DFT results

crystal	space group	case	theory	result
L12 FeNi₃	Pm-3m, #221	-	PBEsol+DMFT	largest lasting moment of a d shell in the paramagnet 2.566 μB; largest instantaneous moment of a d shell 2.775 μB
Mg2MnGaN4	Pmn21	neutral N vacancy (site 2 of 3), 32-atom cell	PBEsol+DMFT	largest lasting moment of a d shell in the paramagnet 2.885 μB; largest instantaneous moment of a d shell 3.159 μB
CoLaSr	Cmcm, #63	-	PBEsol+DMFT	largest lasting moment of a d shell in the paramagnet 0.347 μB; largest instantaneous moment of a d shell 1.483 μB; mass enhancement of the quasiparticles 1.346
ZnMn₂V	P4/mmm, #123	-	PBEsol+DMFT	largest lasting moment of a d shell in the paramagnet 1.313 μB; largest instantaneous moment of a d shell 2.340 μB; mass enhancement of the quasiparticles 2.564
AlV₂Nb	Fm-3m, #225	substitutional Mo impurity at the Nb site, 1 in 8	PBEsol+DMFT	largest lasting moment of a d shell in the paramagnet 0.402 μB; largest instantaneous moment of a d shell 1.971 μB
MnCoPtAl	F-43m	(110) surface, 6.3 Å film	PBEsol+DMFT	largest lasting moment of a d shell in the paramagnet 3.939 μB; largest instantaneous moment of a d shell 4.032 μB
VIr3	Pm-3m	-	PBEsol+DMFT	largest lasting moment of a d shell in the paramagnet 0.153 μB; largest instantaneous moment of a d shell 1.817 μB
NbO	Pm-3m, #221	substitutional Mg impurity at the Nb site, 1 in 12	PBEsol+DMFT	largest lasting moment of a d shell in the paramagnet 0.110 μB; largest instantaneous moment of a d shell 1.582 μB